Calculated properties

With PBEsol, we obtain for NiMoTi2 (Fm-3m, #225) a lowest optical phonon at the zone centre (negative if imaginary) of 208.4 cm⁻¹. With PBEsol, we obtain for AlSc2Ga3PN5 (P3, #143) ((11-20) in-plane biaxial strain of +1.5%) a volume of 13.5 Å³ per atom. With PBE, we obtain for Li2MgMnPd4 (R-3m) a magnetic moment of 0.56 μB per atom. Calculations on SnPbSi6 (R3m) with r2SCAN yield a volume of 23.8 Å³ per atom. With PBE, we obtain for Cu7Ni (Cmmm, #65) a density of states within about 0.2 eV of the Fermi level of 0.380 states/eV per atom. Calculations on CdHgCs4Te2 (R-3m, #166) ((0001) in-plane biaxial strain of +1%) with PBE (remark: doubtful) yield a hole mass (harmonic mean over directions) of 0.897 m_e. With RPBE, we obtain for PtRhMo2 (Pmm2, #25) ((100) in-plane biaxial strain of +0.8%) a density of states within about 0.2 eV of the Fermi level of 0.893 states/eV per atom. With MACE-MPA-0 (machine-learned potential), we obtain for Al4Ga3P4As3 (R3m, #160) (remark: without LO-TO splitting) a highest zone-center phonon of 413 cm⁻¹. With PBEsol+U, we obtain for Ti2ZnMnO6 (R3, #146) (strained +2.25% in shear between [1-100] and [11-20]) a magnetic moment of 0.50 μB per atom. Calculations on Ga3Ag (P63/mmc, #194) with rVV10 (remark: doubtful: it includes the strain energy of another functional's geometry) yield a formation energy of 0.09 eV per atom. With PBE, we obtain for a 2D form of SnTiSe4 (biaxial in-plane strain ε = +1%) a work function of 5.97 eV. Calculations on GaFe3N (Pm-3m, #221) with WC yield a volume of 10.2 Å³ per atom. Calculations on Hf3SrBa2O9 (P-3m1, #164) with MACE-MPA-0 (machine-learned potential) yield a volume of 14.6 Å³ per atom. With vdW-DF2, we obtain for SnAl2MgO6 (P-3m1, #164) (-3% equibiaxial strain in (0001), other strain components zero) an energy relative to the unstrained cell of 23.94 meV/atom and a mean in-plane stress, positive in tension of -11.23 GPa. Calculations on C15 Zn2Hf (Fd-3m, #227) with LDA yield a density of states within about 0.2 eV of the Fermi level of 1.107 states/eV per atom. Calculations on rhombohedral FeBiO3 (+1% strain applied along the [0001] axis) with PBEsol (remark: not the ground state; doubtful) yield an energy relative to the unstrained cell of 0.365 meV/atom and a uniaxial stress, positive in tension of 1.037 GPa. Calculations on Nb2Se5 (I4/mmm) (at 2 GPa) with PBEsol yield a change in volume of -4.641 %. With LDA (VWN), we obtain for ZrTe2 (P-3m1, #164) ((0001) in-plane biaxial strain of +1.5%) a calculated band gap of 0.00 eV. With PBEsol, we obtain for wurtzite AlAs (P63mc, #186) a static dielectric constant of 11.5. Measurements on AlAs (F-43m) find a static permittivity of 10.06 (300 K). Calculations on Zr3Pb2SrO9 (Amm2, #38) with PBE yield a formation energy of -2.74 eV per atom. Calculations on a 2D form of Mo3Se2S4 with GFN1-xTB (tight binding) yield a mean in-plane Young's modulus of the sheet of 77.81 N/m. Calculations on 2H-SiGe with PW91 yield a calculated smallest direct gap of 0.365 eV. Calculations on CoMoSi (Amm2, #38) with WC yield a density of states within about 0.4 eV of the Fermi level of 0.677 states/eV per atom. Calculations on SnSSe (P2/m, #10) (+3% strain applied along the [001] axis) with SevenNet-l3i5+D3(BJ) (machine-learned potential) yield an energy relative to the unstrained cell of 5.040 meV/atom and a uniaxial stress, positive in tension of 2.173 GPa.